r2SCAN predicts that the TaNi$_{6}$Al (10$\bar{1}$1) surface in P6$_{3}$/mmc, #194 (treated as non-magnetic) has a γ$_{surf}$ of 2.71 J/m2.

r²SCAN+rVV10 predicts that B2Te3 in Imm2 has an E$_{f}$ of 0.30 eV/atom.

r²SCAN+rVV10 predicts that the In$_{4}$Sb$_{2}$Se$_{9}$ (101) surface in P2$_{1}$/m, #11 has a γ$_{surf}$ of 0.26 J/m2.

r2SCAN predicts that Na$_{2}$Y$_{2}$B$_{2}$TeO$_{10}$ in P2$_{1}$/c, #14 has an E$_{f}$ of -2.65 eV/atom.

r²SCAN, against HSE06's band edges predicts that Sn-site vanadium in rutile stannic oxide has a defect-related photoluminescence (PL) peak energy of 0.96 eV and a classical barrier for nonradiative carrier capture of 0.34 eV.

r2SCAN gives Zn$_{2}$Sn$_{2}$Sb$_{3}$P in C2, #5 a theoretical energy gap of 0.26 eV.

r2SCAN predicts that the Mn$_{9}$Fe$_{4}$Ga$_{11}$ (130) surface in Cmmm, #65 has a γ$_{surf}$ of 1.42 J/m2.

r2SCAN gives NaV$_{3}$O$_{7}$ in C2, #5 an E$_{f}$ of -2.57 eV/atom.

r2SCAN predicts that Ag$_{2}$SnTe$_{2}$S in Cmc2$_{1}$, #36 has an E$_{f}$ of -0.19 eV/atom.

r2SCAN gives the B interstitial (B$_{i}$) in Ti$_{3}$Pt$_{7}$ in C2/m, #12 a B binding energy (one added atom) of -1.16 eV, a relaxation volume of one B interstitial of 8.5 Å3 and a net cell magnetic moment change ΔM for one added B atom of 0.00 μB.

r2SCAN gives ScInTe$_{3}$ in R3m, #160 a volume per atom of 34.6 Å³/atom.

r2SCAN gives Ag4In in Pnma an E$_{f}$ of -0.03 eV/atom.